First-principles data

compound	case	method	remark	result
clean AlN(101̄0) surface	etch step *AlCl + HCl(g) → *AlCl-Cl + H (on 1 N), where Cl is shared with Al (HCl splitting its H-Cl bond; once the site has reacted with 1 HCl), computational cell spanning 0.93 nm² in the surface plane	HSE06-D3(BJ)//r2SCAN+rVV10	not checked against measurements; a barrierless path may exist; a higher saddle may lie on the way; the molecule first splits at other atoms; the saddle covers only a later part of the step	activation energy relative to the start of the reaction path 0.36 eV; TS energy relative to isolated reactants -2.90 eV
Si(110), with one H on each top Si atom	etch step (*Si)(*SiH)2SiF + HF(g) + H2O(g) → (*Si)(*SiH)SiF2 + *SiH2 + H2O(g) (HF breaking the Si-Si chain bond, with H2O as the proton's relay), 1.25 nm² cell	HSE06-D3(BJ)//r2SCAN+rVV10 with a ωB97M-V cluster correction	r2SCAN+rVV10 missed its lab check on barriers; a lower path may exist	intrinsic activation barrier (referenced to the adsorbed reactants) 2.13 eV; TS energy relative to isolated reactants 1.37 eV; activation energy of the reverse reaction starting from the adsorbed products 1.99 eV
pristine (001) facet of anatase TiO₂	etch step *TiCl2 + HCl(g) → *TiCl2-Cl + H (on 1 O) (HCl splitting its H-Cl bond; once the site has reacted with 2 HCl), simulation cell with a 1.28 nm² cross-section parallel to the surface	rev-vdW-DF2//r2SCAN+rVV10	not checked against measurements; the reference surface relaxed to a lower form; the surface is metastable, as it has a lower form	ΔE‡ relative to the adsorbed state 0.06 eV; transition state energy with respect to the separated reactants -0.17 eV; transition-state energy relative to the final state, E_TS − E_FS 0.46 eV; overall activation barrier (maximum energy increase from any state to a subsequent one) 0.06 eV
non-crystalline HfSiO₄	reaction Hf-O + CH3OH → Hf-OCH3 + H-O of one molecule with one Hf-O bond, bond with the minimum transition-state energy among those sampled	rev-vdW-DF2 on r2SCAN+rVV10 geometries	barely checked against measurements; a learned potential made the glass; probably about 0.2 eV too low, to judge by coupled cluster on molecules; the search is unsure in glasses with a metal; includes the molecule's move from another atom, where it may react more easily	transition-state energy above the molecule's lowest state beside the bond 0.34 eV
borosilicate glass (BSG) with 4 B atoms per 15 Si atoms (Si₃₀B₈O₇₂ cell)	reaction Si-O + NH3 → Si-NH2 + H-O of one molecule with one Si-O bond, scission of a representative 1.61 Å bond, with 4 O around the attacked silicon and 2 Si subtending 153° at the leaving oxygen	r2SCAN on r2SCAN+rVV10 geometries	barely checked against measurements; the glass is a bond-switching model; other bonds change too; probably about 0.2 eV too low, to judge by coupled cluster on molecules; includes the molecule's move from another atom, where it may react more easily	transition-state energy above the molecule's lowest state beside the bond 2.28 eV
α-cristobalite SiO₂(101) surface with 4.9 single silanols/nm²	etch step (*CH2)2(*O)SiF + HF(g) + H2O(g) → (*CH2)2SiF2 + *OH + H2O(g) (HF breaking the Si-O back bond, with H2O as the proton's relay; CH2 in place of two of the site's O neighbours), computational cell spanning 1.63 nm² in the surface plane	HSE06-D3(BJ)//r2SCAN+rVV10 with a ωB97M-V cluster correction	r2SCAN+rVV10 missed its lab check on barriers; a higher saddle may lie on the way; a lower path may exist; the saddle covers only a later part of the step	intrinsic activation barrier (referenced to the adsorbed reactants) 2.41 eV; TS energy relative to isolated reactants 1.15 eV
hydroxylated monoclinic HfO₂(001), with 7.6 bridging OH per nm²	reaction O-H* + O-TiCl3* → (O)2TiCl2* + HCl (later ligand exchange; following O-H* + TiCl4 → O-TiCl3* + HCl; the grafted Ti is bonded to two O and one OH of the surface), calculated in a cell of 1.06 square nanometers	r2SCAN+rVV10	this method missed its lab check on barriers; no saddle was found	activation energy 2.18 eV
clean GaSb(110)	reaction H2Se(g) → SeH* + H* (dissociative adsorption; SeH goes to the Ga atom and H to the Sb atom) at two bonded surface atoms (bare Ga and bare Sb), 1.58 nm² cell	rev-vdW-DF2//r2SCAN+rVV10	r2SCAN+rVV10 missed its lab check on barriers	transition-state energy relative to the adsorbed state 0.83 eV; E_TS relative to separated reactants 0.12 eV; reverse barrier height E_b,rev 0.91 eV
uncovered monoclinic WO₃(001)	reaction WF6 → WF5* + F* (dissociative adsorption), cell cross-section 1.08 nm² parallel to the surface	RPBE//r2SCAN+rVV10	r2SCAN+rVV10 missed its lab check on barriers	transition-state energy relative to the adsorbed state 0.98 eV; E_TS relative to separated reactants 1.32 eV; reverse barrier height E_b,rev 0.52 eV; effective energy barrier (largest climb from any state to any later state on the path) 1.32 eV
Ta(110) with 0.8×10¹⁴ cm⁻² Cl adsorbed on the terrace	etch step *TaOCl2 + *Cl → TaOCl3(g) (the Ta is an adatom, and takes Cl from the terrace), simulation cell with a 1.23 nm² cross-section parallel to the surface	RPBE//r2SCAN+rVV10	not checked against measurements; a higher saddle may lie on the way	activation energy 0.68 eV; activation energy of the reverse reaction, measured from the adsorbed products 0.07 eV; E_a,overall (largest rise from any state to a later one, incl. desorption) 2.83 eV
(111) CaF₂ surface	ligand transfer F* + Hhfac → hfac* + HF, which hands hfac to a top Ca atom (originally bonded to 7 F), simulation cell with a 1.52 nm² cross-section parallel to the surface	r2SCAN+rVV10	this method missed its lab check on barriers; a lower path may exist; no saddle was found	ΔE‡ relative to the adsorbed state 1.05 eV
clean Ge(111)-2x2, adatom model	reaction Si3H8(g) → Si2H5* + SiH3* (dissociative adsorption; Si2H5 goes to the Ge rest atom and SiH3 to the Ge adatom) at an adatom and the nearest rest atom (bare Ge and bare Ge), cell cross-section 1.66 nm² parallel to the surface	r2SCAN+rVV10	this method missed its lab check on barriers	transition-state energy relative to the adsorbed state 0.69 eV; E_TS relative to separated reactants 0.24 eV; reverse barrier height E_b,rev 1.67 eV; effective energy barrier (largest climb from any state to any later state on the path) 0.69 eV